According to HSE06 hybrid DFT, ordered ZnTe0.25Se0.75 (space group I4mm) (remark: doubtful: it includes the strain energy of another functional's geometry) has a mixing enthalpy with respect to P4/nmm ZnTe and P4/nmm ZnSe of 3.115 meV per atom.